At the r²SCAN+rVV10 level, a regular Si–O bond in the interfacial region of SiO2 on Si(001) (0.5 Å into the Si from interface 1, total charge 0, reaction: Si-O + H2O → Si-OH + H-O) (remark: one path at one site in one model; not checked against measurements) shows an initial-state energy relative to the isolated neutral site and gas-phase H2O of -0.46 eV, a transition-state energy relative to the isolated neutral site and gas-phase H2O of 1.03 eV and an energy change from the isolated neutral site and gaseous H2O to the final state of 0.27 eV.
At the r²SCAN on HSE06 geometries level, a vacancy–F defect pair (Vac_Mg–F_O) in MgO (magnesia) (charge +1, spin 1, about Cs symmetry, nucleus: O with 5 Mg at 2.04 to 2.08 Å, 3.04 Å from the atom with the most spin, mean of 2 alike) (remark: HSE06, which gave the structure, may spread the hole too far; in a test radical the isotropic part was over 25% off the all-electron value) shows a ¹⁷O hyperfine coupling (A_xx + A_yy + A_zz)/3 of -10.1 MHz and an axial component of the ¹⁷O hyperfine tensor, (A∥ − A_iso)/2 of -11.1 MHz.
According to r²SCAN, an unsupported (100) film with a thickness of 0.73 nm, made of PtAl (P213, No. 198) (Al/Pt-terminated 6-layer film, both faces cut 0.92 Å above the next Al/Pt layer, one-sided ordered F adsorption of 4.2 atoms/nm² on top, at 300 K, current along the less conducting of the in-plane <100> axes, by atomic-sphere projection) has a relative contribution of adsorbed fluorine to the ballistic conductance of 1.3 %, a fraction of the ballistic conductance carried by layer 1 from the top (Al/Pt) of 17.3 %, a fraction of the ballistic conductance carried by layer 2 from the top (Al/Pt) of 18.8 %, a fraction of the ballistic conductance carried by layer 3 from the top (Al/Pt) of 15.7 %, a fraction of the ballistic conductance carried by layer 4 from the top (Al/Pt) of 14.1 % and a fraction of the ballistic conductance carried by layer 5 from the top (Al/Pt) of 17.9 %.
At the B2GP-PLYP-D3(BJ)//ωB97X-D3(BJ) level, the gas-phase dissociative ionization e⁻ + AsMe2(OiPr) → AsMe2 + OiPr⁺ (rearranged) + 2 e⁻ (remark: not checked against measurements) shows a thermodynamic threshold energy at 0 K of 8.76 eV.
At the PBEsol on r²SCAN+rVV10 geometries level, a vacancy of O at the head-to-tail 90° domain wall on (011) in polar orthorhombic (Pca21) Hf0.5Zr0.5O2 (a twin that exchanges b and c, by the operation (a,c,b), cations ordered in planes that alternate along a, charge 0, defect at (0.25, 0.75, 0.75) of the non-polar parent's cell, 3-fold O site, one defect per 75 Å² of wall) (remark: not checked against measurements; the wall slides freely from some places) shows a defect binding energy at the domain wall, where positive values favor binding of 0.251 eV.
According to r²SCAN+rVV10, an adsorbed Pd monomer on ML 1T-PtS2 (remark: this method missed its lab check on barriers) has an adatom migration barrier for hopping in the most favorable direction of 0.055 eV.
According to r²SCAN molecular dynamics, the recoil ejection of Br from the surface of initially bare Al(110), then modified (added Br: 8.9 per nm²) (kick along the outward normal to the Br atom, which has 1 Br-Al bond to the surface and is outermost, 0.90 nm² cell at 0 K, one trajectory after a recoil of 2.707 eV, the departing fragment being the kicked atoms with any ligands that hung on them, less any that have broken away) has a sum of the atomic-sphere magnetic moments of the departing fragment at 22.74 fs of 0.00 μB, a sum of the atomic-sphere magnetic moments of the departing fragment at 46.12 fs of 0.00 μB, a sum of the atomic-sphere magnetic moments of the departing fragment at 81.18 fs of 0.00 μB and a sum of the atomic-sphere magnetic moments of the departing fragment at 357.78 fs of 0.00 μB.
According to optB88-vdW//rev-vdW-DF2, the reaction IrCp(CO)2* → Ir(CO)2* + (Cp)* on Ir(111) precovered with 5.6 NH per nm² (lateral cell area: 1.61 nm²) (remark: the same calculation in rev-vdW-DF2 missed its lab check on clean surfaces' barriers; the layer has a lower arrangement that the search missed; the barrier may be too high, as the path starts above the reactants' lowest state; counts from the reactant's rearranged layer; the top may be too high, as its layer is in a higher form than the reactant's; the search may have missed a lower arrangement of the layer; no saddle was found on the path) has an E_max(proposed path) − E(gas-phase reactant) of 0.11 eV.